According to LAK on r2SCAN geometries, a Ga atom (bonded to 4 O; 3.86 Å from the defect) at an O vacancy holding one H (charge -1; as H on metal; the missing O was bonded to 1 Ga and 2 Zn; nearest metals Ga at 1.8 Å, Zn at 2.1 Å, In at 2.5 Å, Zn at 3.0 Å and Zn at 3.4 Å) in InGaZnO4 (amorphous) (remark: such values missed their lab check; a learned potential made the glass; metals trap two of the electrons, and in HSE06 such forms are almost never as stable as charge +1; includes a lasting rearrangement of the glass; the sign means little, as η is near 1) has a ⁷¹Ga QCC (C_Q) of 14.4 MHz.